{"compound": "4H-SiC", "space_group": "P63mc", "system": "C on Si's site next to vanadium (V, which isn't a vacancy) on Si's site, 4H polytype, charge -1, spin 1, on the quasi-cubic site of Si and the quasi-cubic site of Si, about C1 symmetry, nucleus: Si with 4 C at 1.83 to 1.90 Å, 3.11 Å from the atom with the most spin", "method": "hybrid DFT (HSE06)", "site spin magnetisation (Voronoi-cell integration) [electrons]": 0.010, "atomic s spin population ρs (PAW sphere) [electrons]": 0.003, "site-projected net spin of p character (PAW sphere) [electrons]": 0.004}